Calculated properties

Q: What does HSEsol give for AuRbTe in No. 51?
A: The magnetic moment is 0.00 μB/atom.

Task: estimate the r2SCAN+U result for CoLiP2O7 in No. 4.
Answer: magnetic moment 0.00 μB/atom

Task: estimate the r2SCAN result for YSiF7 in P21.
Answer: magnetic moment 0.00 μB/atom

Q: What does r2SCAN give for LiNaKP in No. 216?
A: The magnetic moment is 0.00 μB/atom.

Task: estimate the PBE result for CaRbCl3 in No. 62.
Answer: magnetic moment 0.00 μB/atom

Task: estimate the r2SCAN+rVV10 result for Li2TcCl6 in C2/m (remark: the magnetic order is undecided).
Answer: magnetic moment 0.00 μB/atom

Task: estimate the r2SCAN result for RbNa7Co2O6 in C2/m.
Answer: magnetic moment 0.00 μB/atom

Q: What does PBE give for monoclinic ScNa3F6?
A: The magnetic moment is 0.00 μB/atom.

Q: What does r2SCAN+U+rVV10 give for Mn2NaKO4 in No. 6?
A: The magnetic moment is 0.00 μB/atom.

Q: What does r2SCAN give for antiperovskite La3InN in Pm-3m?
A: The magnetic moment is 0.00 μB/atom.

Q: What does r2SCAN give for AlAuNb in No. 91?
A: The magnetic moment is 0.00 μB/atom.

Task: estimate the r2SCAN+U result for K2CuMnF6 in Cmmm.
Answer: magnetic moment 0.40 μB/atom